{"formula": "HfZrC2", "sg": "P4/mmm", "xc": "DFT-LDA", "atomic volume [Å³ per atom]": 12}
{"formula": "rhombohedral BiLi3Te3", "sg": "R3c", "xc": "PET-MAD-S 1.6+D3(BJ) (machine-learned potential)", "heat of formation [eV/atom]": -0.8}